Computed values

Task: estimate the GGA-PBEsol result for ordered Mg0.25Cd0.5Hg0.25Te (space group Pm) (uniaxial ε_[010] = -2.25%, ε⊥ = 0).
Answer: nearest-neighbor distance averaged over all atoms 2.778 Å, d_min(Hg–first shell) 2.798 Å and longest Hg bond length in the first coordination shell 2.809 Å

Q: What does GGA-PBEsol give for Al4 Ge1 O8 (space group C2/m) (in the unit cell of Ga4GeO8)?
A: The nearest-neighbor distance averaged over all atoms is 1.845 Å and the mean first-shell distance at the Al site is 1.920 Å.

Task: estimate the GGA-PBEsol result for Ge1 Ni2 Ru1 (space group Fm-3m) (in the unit cell of RuNi2Cd).
Answer: nearest-neighbor distance averaged over all atoms 2.584 Å and average Ge-site bond length (8 nearest neighbors) 2.584 Å

Q: What does GGA-PBEsol give for La2 Nb1 O6 Zn1 (space group P4/mmm) (in the unit cell of La2ZnVO6)?
A: The nearest-neighbor distance averaged over all atoms is 2.063 Å and the average Nb-site bond length (6 nearest neighbors) is 1.936 Å.

Q: What does GGA-PBEsol give for S6 Sn1 Ta3 (space group P6_3/mcm) ((11-20) in-plane biaxial strain of +2%, no out-of-plane cell relaxation)?
A: The nearest-neighbor distance averaged over all atoms is 2.507 Å, the d_min(S–first shell) is 2.462 Å and the longest S bond length in the first coordination shell is 2.483 Å.

Task: estimate the GGA-PBE result for ordered Sc0.6Ga0.4N (space group I4/mmm) (in the unit cell of Sc3In2N5).
Answer: nearest-neighbor distance averaged over all atoms 2.258 Å and average Ga-site bond length (6 nearest neighbors) 2.289 Å

Q: What does LDA give for hexagonal close-packed silver ((0001) in-plane biaxial strain of -3%, no out-of-plane cell relaxation)?
A: The nearest-neighbor distance averaged over all atoms is 2.749 Å, the d_min(Ag–first shell) is 2.749 Å and the longest Ag bond length in the first coordination shell is 2.807 Å.

Q: What does GGA-PBE give for AlGaNAs (space group Pc) (on the lattice of AlGaNP)?
A: The nearest-neighbor distance averaged over all atoms is 2.043 Å and the average As-site bond length (4 nearest neighbors) is 2.341 Å.

Q: What does rev-vdW-DF2 give for ordered ZrMoSe1.5Te2.5 (space group P3m1) (in the unit cell of W2Mo2Se3Te5)?
A: The nearest-neighbor distance averaged over all atoms is 2.721 Å and the average Zr-site bond length (6 nearest neighbors) is 2.781 Å.

Task: estimate the GGA-PBE result for In1 O3 Sc1 (space group C2/m) ((010) in-plane biaxial strain of +3%, no out-of-plane cell relaxation).
Answer: nearest-neighbor distance averaged over all atoms 2.110 Å, d_min(Sc–first shell) 2.059 Å and longest Sc bond length in the first coordination shell 2.346 Å

Task: estimate the PBE+D3(BJ) result for ordered Hf0.5Zr0.5SeTe (space group Pm) (uniaxial ε_[010] = +2%, ε⊥ = 0).
Answer: nearest-neighbor distance averaged over all atoms 2.737 Å, d_min(Zr–first shell) 2.679 Å and longest Zr bond length in the first coordination shell 2.912 Å

Q: What does GGA-PBE give for ordered YSc0.5In0.5N2 (space group I4/mmm) ((110) in-plane biaxial strain of +2%, no out-of-plane cell relaxation)?
A: The nearest-neighbor distance averaged over all atoms is 2.358 Å, the d_min(In–first shell) is 2.408 Å and the longest In bond length in the first coordination shell is 2.620 Å.

Q: What does GGA-PBEsol give for rock-salt magnesium selenide ((111) in-plane biaxial strain of +2.4%, no out-of-plane cell relaxation)?
A: The nearest-neighbor distance averaged over all atoms is 2.768 Å, the d_min(Se–first shell) is 2.768 Å and the longest Se bond length in the first coordination shell is 2.768 Å.

Q: What does r²SCAN give for LuAlO3 (LuAP) (space group Imma) (+4.5% shear, axes [100] and [010])?
A: The nearest-neighbor distance averaged over all atoms is 1.940 Å, the d_min(O–first shell) is 1.866 Å and the longest O bond length in the first coordination shell is 1.918 Å.

Task: estimate the GGA-PBE result for Ruddlesden–Popper Sr3Ti2O7 ((001) in-plane biaxial strain of +2%, no out-of-plane cell relaxation).
Answer: nearest-neighbor distance averaged over all atoms 2.143 Å, d_min(O–first shell) 1.953 Å and longest O bond length in the first coordination shell 2.007 Å

Task: estimate the GGA-PBE result for Cd1 O4 Sn1 Zn2 (space group C2/m) (in the unit cell of MgSnZn2O4).
Answer: nearest-neighbor distance averaged over all atoms 2.133 Å and average Cd-site bond length (6 nearest neighbors) 2.325 Å